ordered Sn0.1Si0.4Ge0.5 (R3m, No. 160), -1% biaxial strain in the (0001) plane
functional: AM05
D(E) averaged from about 0.2 eV below to about 0.2 eV above E_F: 0.066 states/eV per atom

ordered PbSe0.5Te0.5 (R-3m, No. 166), +2% biaxial strain in the (0001) plane
functional: LDA
ΔE vs. the undeformed cell: 5.521 meV per atom
mean in-plane stress σ_∥ (positive = tensile): 1.472 GPa

ordered ZnS0.5Se0.5 (Ima2, No. 46)
functional: GGA-PBE
calculated band gap: 1.42 eV

ordered YScAl0.5In0.5N3 (P2/m, No. 10)
functional: r²SCAN
atomic volume: 12.3 Å^3/atom